Calculations on a substitutional indium impurity at the aluminum site in corundum (Al2O3) (charge +1, spin 1/2, about C1 symmetry, nucleus: Al with 6 O at 1.85 to 1.97 Å, 3.23 Å from the atom with the most spin) with HSE06 (remark: the isotropic part lacks core polarization) yield a ²⁷Al Fermi contact coupling A_iso of -7.00 MHz and a ²⁷Al dipolar hyperfine coupling b (A∥ = a_iso + 2b) of 0.60 MHz.